DFT results

When a neutral Sr vacancy (site 4 of 4) in Sr3Mg2 in P4/mmm (40-atom cell, Mg-rich) is calculated with GGA-PBEsol, the ΔEf is 1.28 eV.